Simulation summary

When P on Ge's site next to interstitial F in zinc-blende SiGe (F-43m) (an ordered alloy, charge 0, C3v symmetry, local vibrational mode: the 5th highest of 5, 2-fold degenerate, in a phonon gap) is calculated with DFT (r2SCAN), the fraction of the mode's kinetic energy localized on the defect's P atom is 0.20, the largest single-atom fractional contribution to the kinetic energy of the mode among 4 nearby germanium atoms is 0.05, the fraction of the mode's kinetic energy on a nearby Ge atom (2nd largest contribution among 4 such atoms) is 0.05, the fractional contribution of a nearby germanium atom to the kinetic energy of the mode (3rd highest of 4 such contributions) is 0.05, the squared amplitude of the normalised mass-weighted eigenvector on a nearby Ge atom (4th largest value among 4 such atoms) is 0.05 and the maximum kinetic energy distribution (KED) fraction among the 3 silicon atoms 2.34 Å from the defect's phosphorus is 0.04.
We ran HSE06 ΔSCF on r2SCAN geometries on a Cl–vacancy defect pair (Cl_O–V_O) in monoclinic zirconium(IV) oxide (P21/c) (charge -1, on the O site with 3 Zr at 2.05 to 2.16 Å, atom: Cl with 5 Zr at 2.43 to 3.30 Å and 8 O at 2.71 to 3.08 Å, part of the defect) (remark: such values missed their lab check, which had only other elements) and found that its Cl 2p binding energy minus that of chlorine substituting for oxygen in charge state +1 is -0.65 eV.
When the CH2OH* → HCHO* + H* step on a η2-CuAl(001) slab with Al/Cu termination, Miller indices referred to axes b < c < a is calculated with optB88-vdW//rev-vdW-DF2 (remark: the same calculation in rev-vdW-DF2 missed its lab check), the activation barrier relative to the adsorbed reactant is 0.59 eV.
We ran TASK on an O vacancy near the interface of HfO2/SiO2 on the Si(001) substrate (2.3 Å into the amorphous SiO2 from interface 3, the second interface of SiO2 with HfO2, at a site bonded to 2 Si) (remark: one site in one model; shallow levels aren't counted) and found that its charge state stable for all Fermi levels in the Si band gap is 0.00 e.
We ran DFT (r2SCAN) on a free-standing 3.11 nm thick (111) film of Ir (Fm-3m) (14 atomic layers, with 7.8 N atoms/nm² adsorbed in an ordered layer on the top face) (remark: the adsorbed layer is unstable against desorbing as molecules) and found that its density of states at the Fermi energy per conductor atom is 0.945 states/(eV atom).
When a Zn atom (bonded to 4 O at 1.91 to 2.13 Å) in a-GaZnO (Ga:Zn = 1:1) (defect-free, quenched sample 6) is calculated with LAK on r2SCAN geometries (remark: such values missed their lab check; a learned potential made the glass; the sign means little, as η is near 1), the C_Q (e²qQ/h) of ⁶⁷Zn is 27.4 MHz.
When a Li–Si defect pair (Li_Al–Si_Al) in aluminium nitride (AlN) (charge 0, spin 1/2, about C1 symmetry, nucleus: N with 4 Al at 1.89 to 1.90 Å, 2.88 Å from the atom with the most spin) is calculated with hybrid DFT (HSE06), the a_iso(¹⁴N) is 3.72 MHz, the ¹⁴N anisotropic hyperfine constant b (A∥ = a + 2b) is 2.47 MHz, the quadrupolar coupling constant CQ for nitrogen-14 is 0.27 MHz, the EFG asymmetry (Vxx − Vyy)/Vzz is 0.60, the Voronoi atomic spin population ρ is 0.042 electrons and the s contribution to the site's PAW-sphere spin magnetisation is 0.002 electrons.
We ran harmonic transition-state theory on optB88-vdW//rev-vdW-DF2 on the surface reaction AlH(CH3)2(ads) → Al(CH3)2(ads) + H(ads) on Al/Co-terminated CoAl(110) initially covered with CH3 at 6.6 per nm² (0.91 nm² cell) (remark: the same calculation in rev-vdW-DF2 missed its lab check on clean surfaces' barriers; the layer rearranges into a higher form than its reference, and a lower one may exist; an adsorbed state may be short-lived) and found that its log10 of the reverse rate coefficient in s⁻¹ per surface site at 300 °C, for unit coverages of the reacting species is 11.9.
When an In atom (bonded to 6 O at 2.07 to 2.63 Å) in amorphous oxide with a metal composition of In:Ga:Zn = 2:1:2 (defect-free, quenched sample 6) is calculated with LAK on r2SCAN geometries (remark: such values missed their lab check, which had only other elements; a learned potential made the glass), the ¹¹⁵In quadrupolar coupling constant C_Q is -106 MHz.
We ran DFT (r2SCAN) on O vacancy close to the GaAs(110)/HfO2 interface (0.8 Å into the amorphous HfO2 from interface 1, the upper (110) face of GaAs against HfO2, at a site bonded to 1 Ga + 2 Hf, Fermi level at the VBM of GaAs, against O2 molecules) (remark: one site in one model; not converged with the cell's size; not checked against measurements) and found that its E_form(q = -1) is 6.06 eV and its E_form(q = -2) is 6.90 eV.
We ran r2SCAN+rVV10 on the reaction N(surface) + 3 HBr(g) → 3 Br(surface) + NH3(g) on rearranged bare β-Si3N4(0001) after 3-for-1 replacement of nitrogen by bromine (0.7 N replaced per nm²) (1.50 nm² cell) (remark: not checked against measurements; a rebuilt layer, which a real surface needn't reach; its edge-sharing tetrahedra may be unusually reactive) and found that its mean ΔE_rxn from zero up to this coverage is -6.45 eV.
We ran RPBE on a single Y adatom on Co(0001) (remark: the same calculation in r2SCAN+rVV10 missed its lab check on barriers) and found that its lowest hopping diffusion barrier is 0.074 eV.
We ran LAK on r2SCAN+rVV10 geometries on 2H-MoSe2 (P63/mmc) with Br on 2.08% of the Se sites (6.7×10²⁰ cm⁻³) (bulk layered crystal, periodic array of neutral dopants, at the undoped r2SCAN+rVV10 lattice, no spin-orbit coupling) (remark: not checked against measurements; the sampled k-points may miss some valleys) and found that its Fermi level relative to the conduction band minimum of the undoped host at the same electron concentration with a jellium background is 0.131 eV.
When a bilayer of GaSe-type Ga2SSe (S-Ga-Ga-Se from the bottom) on SnS2 sliding from AbC AbbA to AbC BccB stacking (sites lettered from the bottom, anions in capitals, strained to a common lattice) is calculated with rev-vdW-DF2 (remark: not checked against measurements), the a-axis lattice constant is 3.685 Å, the change in the electrostatic potential offset (upper vacuum plateau minus lower) is 4.3 mV and the switchable out-of-plane polarization P_2D (half the absolute change in dipole per area) is 0.019 pC/m.
We ran LAK on r2SCAN geometries on an O atom (bonded to 2 In and 1 Ga at 1.79 to 2.17 Å) in a-InGaO (In:Ga = 1:1) (defect-free, quenched sample 7) (remark: such values missed their lab check; a learned potential made the glass) and found that its ¹⁷O quadrupolar coupling constant C_Q is 4.99 MHz.
When amorphous Ta75Si25 with one added Mg atom (relaxed from the largest voids, mean over sites) is calculated with DFT (r2SCAN) (remark: a learned potential made the glass), the QB(Mg), relaxed site is 1.51 e, the Bader atomic volume of Mg in the relaxed resting position is 5.1 Å^3, the μ(Mg) at the equilibrium site is 0 μB and the shortest Mg–X distance (X = any atom), relaxed geometry is 2.54 Å.
When a C atom (in C2H6Al; bonded to 3 H and Al) of reacted AlMe3 (split into C2H6Al (on Al and O) and CH3 (on Al)) on hydroxylated α-Al2O3(1-102), with 4.1 terminal OH and 4.1 bridging OH per nm² (coverage 0.82 per nm²) is calculated with r2SCAN on r2SCAN+rVV10 geometries (remark: other products may be lower), the ground-state Bader charge of C is -0.67 e, the atoms-in-molecules (AIM) charge on C with the core vacancy present and its charge counted is -1.37 e and the adsorbate Bader electron gain in the core-hole state (overstates charge transfer) is 0.14.
When a Zn atom (bonded to 4 O; 3.65 Å from the defect) at an O vacancy (charge 0; the missing O was bonded to 2 Ga and 2 Zn; nearest metals Ga at 1.5 Å, Zn at 1.5 Å, Ga at 1.9 Å, Zn at 2.9 Å and Ga at 3.5 Å) in a-GaZnO (Ga:Zn = 1:2) is calculated with HSE06 on r2SCAN geometries (remark: such values missed their lab check; a learned potential made the glass), the C_Q (e²qQ/h) of ⁶⁷Zn is -25.6 MHz.
We ran DFT-PBEsol on diffusion of the interstitial C along the coincidence interface of tetragonal WSi2(110) with Ta-terminated WC-type TaN(0001) (matched at 4:9 surface cells, rotated by 0.2°, TaN strained by 3.1% and 2.3%) (remark: the same calculation in r2SCAN missed its lab check; an idealized interface) and found that its segregation energy relative to the same defect in bulk WSi2 (negative = favourable) is -4.20 eV.
When an ordered monolayer of the amine C6H7N (R-NH2 → RNH2*, R = phenyl) on unfunctionalized ZrN(100) (4.77 molecules per nm², 2 per cell) is calculated with rev-vdW-DF2 (remark: this kind of calculation missed its lab check), the ML thickness (top atom of uncoated substrate to top atom of film, leaving out H) is 6.0 Å.
When Fe on the Li site in ferroelectric lithium metaniobate (R3c) (with the pure elements as reservoirs) is calculated with hybrid DFT (HSE06) (remark: a hybrid suits this metal reservoir poorly; not checked against measurements), the energy of defect formation with the Fermi level at the gap centre is -0.03 eV, the energetically most favorable charge state, Fermi level halfway between VBM and CBM is 2 e, the formation energy in the +5 charge state with the Fermi level at the valence band maximum is -7.84 eV, the formation energy in the +4 charge state with the Fermi level at the valence band maximum is -7.02 eV, the formation energy in the +3 charge state with the Fermi level at the valence band maximum is -6.10 eV and the formation energy in the +2 charge state with the Fermi level at the valence band maximum is -5.16 eV.
When the gas-phase oxidative addition IrCp(CO) + GeH4 → IrH(GeH3)Cp(CO) is calculated with PBE0-D3(BJ)//ωB97X-D3(BJ) (remark: the same calculation in ωB97M-V missed its lab check on transition metals' reaction enthalpies; strong spin-orbit coupling is left out), the ΔH of reaction at 298 K is -291.1 kJ mol⁻¹.
We ran harmonic transition-state theory on r2SCAN+rVV10//rev-vdW-DF2 on decomposition of adsorbed SiH(CH3)3 to adsorbed SiH(CH3)2 and adsorbed CH3 on Ru(0001) with 9.8 preadsorbed O atoms per nm² (1.02 nm² cell) (remark: the same calculation in rev-vdW-DF2 missed its lab check on clean surfaces' barriers; the barrier may be too high, as the path starts above the reactants' lowest state; the layer rearranges into a higher form than its reference, and a lower one may exist; DFT didn't follow the whole path; may be too fast, as any rise to the separated fragments isn't counted) and found that its log10 k_fwd (s⁻¹) at 200 °C is -3.8, its log10 k_fwd (s⁻¹) at 300 °C is -1.3 and its log10 k_fwd (s⁻¹) at 400 °C is 0.5.
When interstitial O in amorphous In-Ga-Zn oxide (In:Ga:Zn = 5:1:3) (at a site where it rests at charge 0 as a peroxide ion, with O bonded to Zn at 2.03 Å, In at 2.18 Å, In at 2.65 Å, and O bonded to In at 2.10 Å, In at 2.16 Å) is calculated with DFT (r2SCAN) (remark: a learned potential made the glass; not checked against measurements, and a related check on crystals missed; one site in one model), the transition level (0/-2) above Ev is 0.61 eV.